DFT results

Compound	Space group	Case	Theory	Remark	Rigid ΔW_sep per O atom (doped minus pure crystal) [eV]	σ_max of the rigid traction–separation curve (estimated at the r²SCAN peak position) [GPa]	Relative change in peak traction compared with the pure crystal, estimated at the r2SCAN peak opening [%]
copper	No. 225	(100) cleavage with O occupying interstitial sites on the fracture plane, 1 O per 4 primitive in-plane unit cells (planar density 3.92 × 10¹⁴ cm⁻²), electrically neutral cell, fracture plane between layers initially 1.79 Å apart	r²SCAN+rVV10 on r²SCAN geometries	not checked against measurements	-1.71	18.9	-25.1